Calculated properties

Crystal  Functional  Remark  Result
one K atom on suspended single-layer 1H-WSe₂ with a pair of neighbouring V_Se in the upper face  r2SCAN+rVV10  not checked against measurements  through-layer migration barrier for an atom landing on the upper face, relative to its landing site 8.06 eV; through-sheet diffusion barrier from below, starting at the landing site 7.58 eV
one Fe atom on free-standing pristine monolayer 1H-MoTe2  rev-vdW-DF2 on r2SCAN+rVV10 geometries  not checked against measurements; a trap on the path costs more to leave; assumes that the spin changes freely  penetration barrier through the sheet from the landing site 0.81 eV
Co single atom + V_S(top) in free-standing 1T-ZrS₂ monolayer  rev-vdW-DF2 on r2SCAN+rVV10 geometries  not checked against measurements; assumes that the spin changes freely  through-layer migration barrier for an atom landing on the upper face, relative to its landing site 0.95 eV; through-sheet diffusion barrier from below, starting at the landing site 2.39 eV
one K atom on a suspended graphene membrane with two adjacent carbon atoms missing  r2SCAN+rVV10  not checked against measurements  penetration barrier through the sheet from the landing site 6.88 eV
lone lithium atom on a free-standing one-layer 1H-MoS₂ membrane with one vacant S column (two S atoms missing)  r2SCAN+rVV10  not checked against measurements; the path crosses beside the opening  penetration barrier through the sheet from the landing site 4.64 eV
one Ir adatom on freestanding perfect 1H-MoS₂ monolayer with the in-plane lattice expanded by 6% biaxially  RPBE on r2SCAN+rVV10 geometries  not checked against measurements; a trap on the path costs more to leave  penetration barrier through the sheet from the landing site 1.18 eV
one Pt atom on free-standing pristine monolayer h-BN, at 4% biaxial tension  RPBE on r2SCAN+rVV10 geometries  not checked against measurements  penetration barrier through the sheet from the landing site 4.84 eV
single Cs atom on freestanding pristine monolayer PtSe₂ in the 1T phase  r2SCAN+rVV10  not checked against measurements; may not be converged  penetration barrier through the sheet from the landing site 6.38 eV
one Hf atom on free-standing monolayer 1H-WSe2 with two Se vacancies, one in each face and as close as they can be  r2SCAN+rVV10  not checked against measurements; leaving the opening costs more  penetration barrier through the sheet from the landing site 3.08 eV
one In atom on unsupported monolayer h-BN with a hole formed by removing one N and its three neighbours, its 6 rim atoms each bonded to one H  RPBE on r2SCAN+rVV10 geometries  not checked against measurements  penetration barrier through the sheet from the landing site 1.85 eV
free-standing monolayer 1T-PtSe₂ with one Pt vacancy and one adsorbed Y atom  HSE06+rVV10 on r2SCAN+rVV10 geometries  not checked against measurements; may not be converged; the atom pulls one of the sheet's from its place; a trap on the path costs more to leave; leaving the opening costs more  through-layer migration barrier for an atom landing on the upper face, relative to its landing site 4.04 eV; through-sheet diffusion barrier from below, starting at the landing site 1.34 eV
isolated Ni atom on a suspended pristine GaSe monolayer  r2SCAN+rVV10  not checked against measurements; a trap on the path costs more to leave  penetration barrier through the sheet from the landing site 0.66 eV
one Ni atom on free-standing monolayer 1H-WSe2 with two neighbouring empty Se columns  r2SCAN+rVV10  not checked against measurements; a trap on the path costs more to leave; assumes that the spin changes freely; leaving the opening costs more  penetration barrier through the sheet from the landing site 0.87 eV
one Mo atom on free-standing pristine monolayer 1H-WSe2  HSE06+rVV10 on r2SCAN+rVV10 geometries  not checked against measurements; a trap on the path costs more to leave; assumes that the spin changes freely  penetration barrier through the sheet from the landing site 1.40 eV
one Li atom on free-standing monolayer 1H-NbS2 with one S vacancy in the upper face  RPBE on rev-vdW-DF2 geometries  not checked against measurements; from below, a trap on the path costs more to leave  through-layer migration barrier for an atom landing on the upper face, relative to its landing site 3.06 eV; through-sheet diffusion barrier from below, starting at the landing site 2.85 eV
single Co atom on freestanding monolayer h-BN with a divacancy  HSE06+rVV10 on r2SCAN+rVV10 geometries  not checked against measurements; leaving the opening costs more  penetration barrier through the sheet from the landing site 0.14 eV
one Cs atom on free-standing monolayer 1H-MoS2 with a vacancy of one Mo and all its six S neighbours  HSE06+rVV10 on r2SCAN+rVV10 geometries  not checked against measurements; the empty opening is metastable; assumes that the spin changes freely  penetration barrier through the sheet from the landing site 1.79 eV
one V atom on a free-standing 1H-MoS₂ monolayer with an S tetravacancy, two adjacent sites vacant in both the top and bottom faces  RPBE on r2SCAN+rVV10 geometries  not checked against measurements; a trap on the path costs more to leave; assumes that the spin changes freely; leaving the opening costs more  penetration barrier through the sheet from the landing site 1.63 eV
one Rh atom on a free-standing pristine NbS₂ monolayer with the trigonal prismatic 1H structure  RPBE on rev-vdW-DF2 geometries  not checked against measurements  penetration barrier through the sheet from the landing site 2.30 eV; cross-layer diffusion barrier from the global-minimum site 2.92 eV
one Sn adatom on a free-standing one-layer h-BN sheet with a single B vacancy whose 3 rim atoms are O in place of the host atoms  r2SCAN+rVV10  not checked against measurements; assumes that the spin changes freely  penetration barrier through the sheet from the landing site 4.83 eV
one Fe atom on free-standing monolayer h-BN with a six-atom hole (one ring) whose 6 rim atoms each carry one H  RPBE on r2SCAN+rVV10 geometries  not checked against measurements; a lower path may be missing; assumes that the spin changes freely  penetration barrier through the sheet from the landing site 0.60 eV
one Fe atom on suspended single-layer 1H-WS₂ with a pair of neighbouring V_S in the upper face  rev-vdW-DF2 on r2SCAN+rVV10 geometries  not checked against measurements  through-layer migration barrier for an atom landing on the upper face, relative to its landing site 3.30 eV; through-sheet diffusion barrier from below, starting at the landing site 1.49 eV
one Sr atom on free-standing monolayer h-BN with a six-atom hole (one ring) whose 6 rim atoms each carry one H  r2SCAN+rVV10  not checked against measurements  penetration barrier through the sheet from the landing site 1.42 eV
lone titanium atom on a free-standing one-layer 1H-MoSe₂ membrane with one missing Se atom in the top face  RPBE on r2SCAN+rVV10 geometries  not checked against measurements; from below, a trap on the path costs more to leave  through-layer migration barrier for an atom landing on the upper face, relative to its landing site 3.69 eV; through-sheet diffusion barrier from below, starting at the landing site 0.84 eV
one Bi atom on free-standing pristine monolayer 1H-WSe2  RPBE on r2SCAN+rVV10 geometries  not checked against measurements; assumes that the spin changes freely  penetration barrier through the sheet from the landing site 7.09 eV
Ni adatom on freestanding pristine h-BN monolayer, biaxially stretched by 6%  RPBE on r2SCAN+rVV10 geometries  not checked against measurements  penetration barrier through the sheet from the landing site 2.57 eV
Ir adatom on free-standing 1H-MoSe₂ monolayer with a Mo monovacancy  rev-vdW-DF2 on r2SCAN+rVV10 geometries  not checked against measurements; a trap on the path costs more to leave; leaving the opening costs more  penetration barrier through the sheet from the landing site 0.12 eV
one W adatom on freestanding perfect 1H-WSe₂ monolayer with the in-plane lattice expanded by 2% biaxially  rev-vdW-DF2 on r2SCAN+rVV10 geometries  not checked against measurements; the top is a crossing of two electronic states; a trap on the path costs more to leave; assumes that the spin changes freely  penetration barrier through the sheet from the landing site 0.13 eV
one Sb atom on free-standing monolayer GaSe with one Se vacancy in the upper face  HSE06+rVV10 on r2SCAN+rVV10 geometries  not checked against measurements; may not be converged  through-layer migration barrier for an atom landing on the upper face, relative to its landing site 3.93 eV; through-sheet diffusion barrier from below, starting at the landing site 0.63 eV
In adatom on free-standing O-doped 1H-MoTe₂ monolayer (one upper-face Te replaced by O)  rev-vdW-DF2 on r2SCAN+rVV10 geometries  not checked against measurements  through-layer migration barrier for an atom landing on the upper face, relative to its landing site 3.52 eV; through-sheet diffusion barrier from below, starting at the landing site 2.98 eV
one Co atom on a free-standing 1H-WS₂ sheet with a WS3 vacancy complex cut from the top side, three S neighbours of the missing W being absent  RPBE on r2SCAN+rVV10 geometries  not checked against measurements; leaving the opening costs more; this method shows no barrier at that structure  through-layer migration barrier for an atom landing on the upper face, relative to its landing site -0.02 eV; through-sheet diffusion barrier from below, starting at the landing site -0.05 eV
one Al atom on free-standing graphene with a divacancy whose 4 rim atoms each carry one H  RPBE on r2SCAN+rVV10 geometries  not checked against measurements  penetration barrier through the sheet from the landing site 1.57 eV